Calculated properties

Task: estimate the HSE06 result for monoclinic Sr$_{2}$ZnO$_{3}$ [C2/c, no. 15].
Answer: calculated bandgap 4.16 eV